First-principles data

Q: What does rev-vdW-DF2 give for a neutral Ge-on-Te antisite (next to 6 Sb) in GeSb2STe3 in R3m (28-atom cell)?
A: The mean radial shift ⟨Δr⟩ of the defect's first neighbours (negative if inward) is -0.176 Å and the largest displacement of a host atom is 0.460 Å.

Q: What does PBE give for N at the C position (next to 2 Hf and 4 Ta) in HfTa3C4 in R-3m (under +3% of biaxial strain in the (111) plane, 1 in 16)?
A: The ΔE_sub is -1.04 eV.

Task: estimate the PBE result for Nb2WMo2 in R-3m.
Answer: N(E) within ~0.2 eV of E_F 0.529 states/eV per atom

Task: estimate the optB88-vdW result for the (001) facet of maslovite (PtBiTe) (10.1 Å film).
Answer: N(E) within ~0.2 eV of E_F 0.415 states/eV per atom

Task: estimate the WC result for the (100) surface of LaNi2B2C in I4/mmm (7.5 Å film).
Answer: E_vac − E_F 3.65 eV

Q: What does PBEsol give for the (110) facet of osbornite (TiN) (4.5 Å film)?
A: The D(E_F) is 0.559 states/eV per atom.

Task: estimate the PBE result for Ge at the P position (next to 1 Al and 3 In) in ordered In0.75Al0.25P0.5As0.5 in R3m (12.5% Ge) (remark: doubtful: the moment doesn't fit the electron count, so bands are partly filled on this k-mesh).
Answer: total magnetic moment per cell 0.555 μ_B and largest atomic spin magnetic moment 0.068 μ_B

Task: estimate the MS2 result for ordered Hf0.5Ti0.5Si0.5Ge0.5O4 in I-4m2 (remark: doubtful: it includes the strain energy of another functional's geometry).
Answer: energy of mixing ΔE_mix (reference states: HfTiSi2O8 and HfTiGe2O8, both in space group I-4m2) -2.400 meV/atom

Q: What does revPBE give for B at the C position (site 2 of 3) in SnC in P63mc (1 in 24) (remark: doubtful: it includes the strain energy of another functional's geometry)?
A: The ΔE_sub is 0.28 eV.

Task: estimate the PBE result for the (100) surface of TiGeO4 in Pmn21 (5.8 Å film).
Answer: E_vac − E_CBM 4.94 eV

Q: What does PBE give for the (11-20) surface of VSiC2 in P3m1 (6.3 Å film)?
A: The γ_surf is 2.17 J/m^2.

Q: What does PBEsol give for the (100) facet of ordered Ga0.5Al0.5N in Pmn21 (4.7 Å film)?
A: The ionization potential is 5.53 eV.

Task: estimate the revPBE+D3(BJ) result for a sheet of Mg2SnBr6 in C2/m (1 layer).
Answer: ionization potential 6.25 eV

Q: What does PBE give for the (010) surface of HfTi3N2 in Amm2 (10.4 Å film) (remark: doubtful: it includes the strain energy of another functional's geometry)?
A: The γ_surf is 2.24 J/m^2.

Experimentally, undoped LiGaO2 (orthorhombic, Pna21) has a band gap of 5.6 eV.
Q: What does r²SCAN give for Zn at the Li position in LiGaO2 in Pna21 (1 in 8)?
A: The theoretical largest E_g near the Fermi energy is 3.442 eV and the theoretical energy of the lowest unoccupied state relative to the highest occupied state is 0.000 eV.

Q: What does r²SCAN give for a neutral Al vacancy (5-fold site) in SrAl4 in I4/mmm (25-atom cell)?
A: The N(E) within ~0.4 eV of E_F is 0.292 states/eV per atom.

Task: estimate the RPBE result for ordered In0.5Al0.5Sb in P3m1.
Answer: theoretical electronic band gap 0.50 eV

In the lab, undoped AgCl (Fm-3m) shows a band gap of 3.33 eV.
Task: estimate the revTPSS result for S at the Cl position in AgCl in R-3m (under -3% of biaxial strain in the (111) plane, 25% S).
Answer: theoretical largest E_g near the Fermi energy 0.409 eV and theoretical energy of the lowest unoccupied state relative to the highest occupied state 0.000 eV

Task: estimate the PBE0@PBE result for the (010) facet of cotunnite-type CaH2 in Pnma (7.1 Å film).
Answer: ionization potential 5.36 eV

Q: What does r²SCAN give for a neutral Pt vacancy (6-fold site) in NiPt3Si4 in I4mm (32-atom cell, from the pure elements) (remark: doubtful: it includes the strain energy of another functional's geometry)?
A: The ΔE_f is 2.45 eV.

Measurements on ZrO2 (phase not stated) find a band gap of 5.8 eV (gate oxide).
Task: estimate the revPBE result for the (100) surface of ZrO2 in Pca21 (10.6 Å film).
Answer: theoretical electronic band gap 3.75 eV

Task: estimate the PBEsol result for the (311) facet of Au in Fm-3m (12.5 Å film).
Answer: N(E) within ~0.2 eV of E_F 0.305 states/eV per atom

Task: estimate the PBE+D3(BJ) result for a sheet of In2SeS in R3m (1 layer) (remark: doubtful).
Answer: E_vac − E_CBM 4.56 eV

Task: estimate the PBE result for the (11-20) facet of NiCuAl3 in P3m1 (4.1 Å film) (remark: doubtful: it includes the strain energy of another functional's geometry).
Answer: γ_surf 1.37 J/m^2

Q: What does PBEsol+D3 give for the (110) facet of tetragonal LiBO2 (6.0 Å film)?
A: The E_vac − E_CBM is 0.70 eV.

Task: estimate the HSE06@PBE result for the (001) surface of CdAs in Pbca (4.1 Å film).
Answer: theoretical E_g^dir 1.817 eV

Task: estimate the PBEsol result for Bi at the Sn position in ordered Sn0.5Si0.5O2 in Cmmm (under +1% of biaxial strain in the (001) plane ({001} on the underlying tetragonal axes), 1 in 4).
Answer: cell parameter a 6.338 Å, lattice parameter b 6.501 Å, c-axis length 2.999 Å, average distance from the dopant site to its 6 nearest neighbors 2.157 Å and volume change per atom 2.085 %

Task: estimate the r²SCAN result for the (100) facet of ordered Zr0.5Ti0.5O2 in Pmma (5.8 Å film).
Answer: γ_surf 0.93 J/m^2

Q: What does rev-vdW-DF2 give for the (001) facet of TaNb2CN2 in Immm (9.5 Å film) (remark: doubtful: it includes the strain energy of another functional's geometry)?
A: The γ_surf is 2.09 J/m^2.

Task: estimate the r²SCAN+rVV10 result for a two-dimensional crystal of MoReS2Te2 in Cm (1 layer).
Answer: N(E) within ~0.2 eV of E_F 0.417 states/eV per atom

Task: estimate the PBEsol result for a neutral Cu vacancy in PdAgCu2 in P4/mmm (32-atom cell).
Answer: mean radial shift ⟨Δr⟩ of the defect's first neighbours (negative if inward) -0.017 Å and largest displacement of a host atom 0.087 Å

Task: estimate the PBEsol result for the (010) facet of ordered In0.4Ga0.2Al0.4P in Cm (7.9 Å film).
Answer: E_vac − E_CBM 4.19 eV